Q: What does r2SCAN give for ullmannite-type IrSbS?
A: The calculated direct gap Eg^dir is 1.86 eV.

Task: estimate the r2SCAN result for Ir2BaB2 (space group I4/mmm, #139).
Answer: B0 109 GPa